{"formula": "amorphous In-Ga-Zn-O (In:Ga:Zn = 3:2:1)", "case": "O atom (bonded to 1 In and 2 Ga; 2.85 Å from the defect) at interstitial H (charge +1; as a hydroxyl; nearest metals Ga at 2.4 Å, Ga at 2.7 Å, In at 2.8 Å, Ga at 3.1 Å and Ga at 3.4 Å)", "xc": "r²SCAN", "remark": "not checked against measurements; a learned potential made the glass; without the cell's charged background, about 0.2 eV higher per unit of positive charge; with the core hole its sign may differ", "initial-state O 1s binding-energy shift (relative to its element's mean in the defect-free film) [eV]": 0.41, "initial-state O 1s binding-energy shift (relative to the same atom without the defect) [eV]": 0.20}
{"formula": "gas-phase reaction Al(CH3CH(CH3)O)(CH3)2 + SiH3OH → Al(CH3CH(CH3)O)(OSiH3)(CH3) + CH4", "case": "second reactant: a molecular model of a lone silanol, in its smallest model; surface modeled: silica", "xc": "ωB97X-D3(BJ)", "Al-C distance (reacting bond in the first reactant) [Å]": 1.95, "Al-C Mayer bond order (reacting bond in the first reactant)": 1.08, "Hirshfeld charge on the Al in the first reactant [e]": 0.61, "H-O distance (reacting bond in the second reactant) [Å]": 0.96, "H-O Mayer bond order (reacting bond in the second reactant)": 0.94}
{"formula": "amorphous Al2O3 capacitor with TaN(001) electrodes and 4.8 excess O atoms per nm²", "case": "N atom (bonded to 1 Al at 1.83 Å and 4 Ta at 2.13 to 2.16 Å; bonded to the added Al; 1.5 Å into the electrode from the electrode's outer plane) at Al on Ta's site (0.3 Å outside the electrode's outer plane) in a stack", "xc": "PBEsol ΔSCF on r2SCAN geometries", "remark": "atoms' shifts narrowly missed their lab check; one small model of the interface; the stack has a lower, rebuilt form", "core-level N 1s binding energy (from the Fermi level, calibrated to one measured line) [eV]": 397.44, "core-level N 1s binding-energy shift (relative to the mean line inside the electrode without the defect) [eV]": -0.98, "initial-state part of the N 1s shift (relative to the mean line inside the electrode without the defect) [eV]": -1.16, "final-state (screening) part of the N 1s shift (relative to the mean line inside the electrode without the defect) [eV]": 0.18}
{"formula": "gas-phase dissociative electron attachment e⁻ + MoMeF → MoMe⁻ + F", "xc": "B2GP-PLYP-D3(BJ)//ωB97X-D3(BJ)", "remark": "not checked against measurements; spin-contaminated", "thermochemical threshold energy at 0 K [eV]": 4.72}
{"formula": "gas-phase dissociation TiF4(PMe3)⁺ (in loosely held pieces) → TiF4⁺ + PMe3", "xc": "ωB97M-V//ωB97X-D3(BJ)", "remark": "not checked against measurements", "dissociation energy at 0 K [eV]": 7.08}
{"formula": "amorphous InGaZnO4 with an O vacancy, quenched at a rate of 270 K/ps", "case": "168-atom sample no. 8", "xc": "HSE06 (relaxed in HSE06)", "remark": "a learned potential made the glass; not checked against measurements; the RPA puts such levels lower in energy; corrected for the glass's own relaxation", "transition level below conduction band (+2/0, between each charge's most stable site) [eV]": -0.01}
{"formula": "reaction 1/2 [RhCl(CO)2]2(g) + 2 SiH2I2(g) → RhSi(s) + SiI4(g) + 2 CO(g) + 3/2 H2(g) + HCl(g)", "xc": "RPBE//rev-vdW-DF2", "remark": "this method missed its lab check, putting depositions too far uphill", "electronic reaction energy [eV]": 0.21, "reaction free energy with each gas at 1 bar (200 °C) [eV]": -1.60, "reaction free energy with each gas at 1 bar (300 °C) [eV]": -1.95, "reaction free energy with each gas at 1 bar (400 °C) [eV]": -2.29}
{"formula": "isolated neutral B–Si atom pair", "case": "lowest electronic state found, relative to the separate atoms", "xc": "scalar-relativistic CCSD(T)", "remark": "not checked against measurements", "interaction energy (0.07 Å apart) [eV]": 9136.1, "interaction energy (0.1 Å apart) [eV]": 5437.2, "interaction energy (0.125 Å apart) [eV]": 3821.9, "interaction energy (0.15 Å apart) [eV]": 2823.7, "interaction energy (0.2 Å apart) [eV]": 1717.8, "interaction energy (0.25 Å apart) [eV]": 1148.2}
{"formula": "CO2 adsorbed on bare CoSi2(111), ending in a Si-Co-Si trilayer", "case": "coverage 0.91 per nm², intact", "xc": "r2SCAN+rVV10", "remark": "not checked against measurements", "adsorption energy (negative if bound) [eV]": -0.96}
{"formula": "Ge", "case": "substitutional vanadium dopant", "xc": "DD-RSH-CAM", "remark": "an unsure finite-size correction; spin-orbit coupling matters here, and is left out; may be too deep; less sure for a partly filled d or f shell; this method missed its lab check", "transition level above valence band (0/-1) [eV]": 0.14, "transition level below conduction band (0/-1) [eV]": 0.57}
{"formula": "N vacancy near the interface of a Si3N4 layer on the polar faces of Al0.25Ga0.75N", "case": "1.4 Å into the amorphous Si3N4 from interface 2, the N face, (000-1), of Al0.25Ga0.75N against Si3N4, total charge +2, reaction: H in the N vacancy → the vacancy + H on a nearby anion", "xc": "r2SCAN + harmonic transition-state theory", "remark": "one path at one site in one model; only H's modes are counted; no tunnelling; not checked against measurements", "kinetic isotope effect on the forward rate, hydrogen over deuterium (at 125 °C)": 2.7, "kinetic isotope effect on the forward rate, hydrogen over deuterium (at 400 °C)": 1.9, "kinetic isotope effect on the reverse rate, hydrogen over deuterium (at 125 °C)": 5.1, "kinetic isotope effect on the reverse rate, hydrogen over deuterium (at 400 °C)": 2.7}
{"formula": "4H-SiC", "sg": "P63mc", "case": "phosphorus substituting for silicon complexed with interstitial nitrogen, 4H polytype, charge +1, spin 1/2, on the quasi-cubic site of Si, about C1 symmetry, nucleus: C with 1 N at 1.36 Å, 1 P at 1.73 Å and 1 Si at 1.82 Å, with the most spin", "xc": "r2SCAN on HSE06 geometries", "remark": "in a test radical the isotropic part was over 25% off the all-electron value", "isotropic ¹³C hyperfine coupling a [MHz]": 122, "axial ¹³C hyperfine coupling b (A∥ = a + 2b) [MHz]": 68.0}
{"formula": "CH3CH2CHCH2 adsorbed on Ru(10-15)", "xc": "detailed balance with unit sticking on RPBE//rev-vdW-DF2", "remark": "the same calculation in rev-vdW-DF2 missed its lab check on binding energies", "log10 of the desorption rate constant in s⁻¹ (200 °C)": 8.5, "log10 of the desorption rate constant in s⁻¹ (300 °C)": 10.1, "log10 of the desorption rate constant in s⁻¹ (400 °C)": 11.2}
{"formula": "bare (111) face of Pt", "case": "one impact of a neutral 4 eV Xe atom, incident at 45° from the normal, on a line that passes 1.71 Å from Pt at the top and 0.47 Å from Pt at the top, slab at 0 K, depths below the host's highest atom, negative above it", "xc": "r2SCAN molecular dynamics", "remark": "one trajectory, not a mean", "kinetic energy of the slab (at 142.2 fs) [eV]": 0.25, "kinetic energy of the slab (at 172.2 fs) [eV]": 0.65, "kinetic energy of the slab (at 244.2 fs) [eV]": 0.44, "kinetic energy of the slab (at 304.2 fs) [eV]": 0.52, "kinetic energy of the slab (at 364.2 fs) [eV]": 0.68, "kinetic energy of the slab (at 430.2 fs) [eV]": 0.53}
{"formula": "the gas-phase reaction VMe4 + H2O → VMe3(OH) + CH4", "xc": "PBE0-D3(BJ)", "magnitude of the transition state's imaginary frequency [cm-1]": 1127, "O-H distance in the transition state (breaking bond) [Å]": 1.171, "V-C distance in the transition state (breaking bond) [Å]": 2.242, "C-H distance in the transition state (forming bond) [Å]": 1.428, "V-O distance in the transition state (forming bond) [Å]": 2.026}
{"formula": "InP", "case": "arsenic substituting for indium, in its lowest form at each charge", "xc": "DD-r2SCAN", "isotropic principal value of the elastic dipole (positive if it expands the crystal) (charge 0) [eV]": 0.3}